Mg2CdNd (space group Fm-3m) / MACE-MPA-0 (machine-learned potential) / shear modulus (VRH average) 28.19 GPa / Young's modulus (Voigt–Reuss–Hill average) 69.01 GPa / elastic constant C11 69.22 GPa / elastic constant C12 27.90 GPa / elastic constant C44 34.72 GPa / max. Γ phonon freq. (computed cell) 213.0 1/cm
Au5Cu3 (space group P4/mmm) / EAM (force field) / shear modulus (VRH average) 35.13 GPa / Young's modulus (Voigt–Reuss–Hill average) 97.22 GPa / elastic constant C11 200.4 GPa / elastic constant C12 105.6 GPa / elastic constant C13 129.8 GPa / elastic constant C33 141.8 GPa
Zr3Pd2PtZn3In3 (space group Imm2) / PET-OMAD-S (machine-learned potential) / shear modulus (VRH average) 28.59 GPa / Young's modulus (Voigt–Reuss–Hill average) 79.64 GPa / max. Γ phonon freq. (computed cell) 204.1 1/cm / alloy formation enthalpy from the F-43m parent compounds ZrPtZnIn and ZrPdZnIn -2.063 meV per atom / VRH Poisson's ratio 0.393 / longitudinal wave speed cL in a polycrystal 4.088 km s⁻¹
Hg5BeSe2Te4 (space group P3m1) / MACE-MPA-0 (machine-learned potential) / shear modulus (VRH average) 14.62 GPa / Young's modulus (Voigt–Reuss–Hill average) 39.01 GPa / elastic constant C11 59.81 GPa / elastic constant C12 29.23 GPa / elastic constant C13 24.62 GPa / elastic constant C33 76.65 GPa
Ga2AlNSb2 (space group Imm2) / PET-OMat-S (machine-learned potential) / shear modulus (VRH average) 32.33 GPa / Young's modulus (Voigt–Reuss–Hill average) 83.59 GPa / VRH Poisson's ratio 0.293 / longitudinal wave speed cL in a polycrystal 4.528 km s⁻¹ / transverse sound velocity vt of the polycrystalline aggregate 2.451 km s⁻¹ / elastic Debye temperature θD 291.5 K
Ti2NiPd2 (space group Cm) / EAM (force field) / shear modulus (VRH average) 32.36 GPa / Young's modulus (Voigt–Reuss–Hill average) 89.58 GPa / max. Γ phonon freq. (computed cell) 285.2 1/cm / VRH Poisson's ratio 0.384 / longitudinal wave speed cL in a polycrystal 4.666 km s⁻¹ / transverse sound velocity vt of the polycrystalline aggregate 2.025 km s⁻¹
Ca2CN2F2 (space group P-3m1) / PET-MAD-S 1.6 (machine-learned potential) / shear modulus (VRH average) 20.56 GPa / Young's modulus (Voigt–Reuss–Hill average) 56.63 GPa / elastic constant C11 105.7 GPa / elastic constant C12 49.18 GPa / elastic constant C13 60.77 GPa / elastic constant C33 154.1 GPa
K3ZnF6 (space group P-1) / HSE03 / shear modulus (VRH average) 12.64 GPa / Young's modulus (Voigt–Reuss–Hill average) 33.82 GPa / VRH Poisson's ratio 0.338 / longitudinal wave speed cL in a polycrystal 4.195 km s⁻¹ / transverse sound velocity vt of the polycrystalline aggregate 2.076 km s⁻¹ / elastic Debye temperature θD 270.9 K